Computed values

Al27Cu2Ni16 in C2/m, close pair; HSE06; electronic DOS in a window of about ±0.4 eV centered on the Fermi energy: 0.200 states/eV per atom
ordered Ge2.5Si4.5C in Pmm2, Ga_Ge center (next to 1 C), 1 in 20; HSE12s; electronic DOS in a window of about ±0.4 eV centered on the Fermi energy: 0.060 states/eV per atom
Al8Hf3Sc in P3m1, Si_Al center (site 3 of 4), 1 in 24; MGGAC; electronic DOS in a window of about ±0.4 eV centered on the Fermi energy: 0.334 states/eV per atom
Al8MoW2 in C2/m, Cd_Al center (next to 7 Al and 5 W), 1 in 24; r²SCAN; electronic DOS in a window of about ±0.4 eV centered on the Fermi energy: 0.225 states/eV per atom
ScTiO in P4/nmm; HSE12+SOC; electronic DOS in a window of about ±0.4 eV centered on the Fermi energy: 0.484 states/eV per atom
CuIrNiS4 in Imma, neutral Cu_i center, 28-atom cell; HSEsol; electronic DOS in a window of about ±0.4 eV centered on the Fermi energy: 0.204 states/eV per atom
Co8Ir3Rh5 in P3m1, Cu_Co center (site 8 of 8), 4.17% Cu; r²SCAN; electronic DOS in a window of about ±0.4 eV centered on the Fermi energy: 0.959 states/eV per atom; spin polarization around the Fermi energy: -28.34 %; total spin moment m_s of the cell: 50.29 Bohr magnetons; max. atomic spin moment m_s: 2.130 Bohr magnetons
CHf2N4Ti3 in I4mm, O_N center (site 2 of 4), 1 in 20; PBEsol; electronic DOS in a window of about ±0.4 eV centered on the Fermi energy: 0.362 states/eV per atom
BaPd5Au7 in C2, neutral Au vacancy (next to 7 Au, 1 Ba and 6 Pd), 26-atom cell; vdW-DF2; electronic DOS in a window of about ±0.4 eV centered on the Fermi energy: 0.520 states/eV per atom
C3Nb4TaV in P1; r²SCAN+D3(BJ)-ATM; electronic DOS in a window of about ±0.4 eV centered on the Fermi energy: 0.406 states/eV per atom
Pd2Pt5Y in Pbam, Zn_Pd center, 1 in 8; r²SCAN; electronic DOS in a window of about ±0.4 eV centered on the Fermi energy: 0.860 states/eV per atom
VSn2 in P6222; r²SCAN; electronic DOS in a window of about ±0.4 eV centered on the Fermi energy: 0.413 states/eV per atom; spin polarization around the Fermi energy: -16.31 %; G_VRH: 58.92 GPa; modulus of elasticity (Hill average): 147.9 GPa; C11: 169.9 GPa; C12: 65.72 GPa
Au6InSn3 in Cmc21; PBEsol; electronic DOS in a window of about ±0.4 eV centered on the Fermi energy: 0.370 states/eV per atom
VW4CN4 in P3m1, F substituting for N (site 4 of 4), 1 in 16; HSE06; electronic DOS in a window of about ±0.4 eV centered on the Fermi energy: 0.267 states/eV per atom
PtPd3Te5Se3 in P1; rev-vdW-DF2; electronic DOS in a window of about ±0.4 eV centered on the Fermi energy: 0.461 states/eV per atom; energy of mixing ΔE_mix (reference states: PtPd3Te8 and PtPd3Se8, both in space group C2/m): 7.945 meV/atom
Mo3S2Se6Ti in Cm, Cl_S center (next to 1 Mo and 2 Ti), 1 in 4; SCAN+rVV10; electronic DOS in a window of about ±0.4 eV centered on the Fermi energy: 0.247 states/eV per atom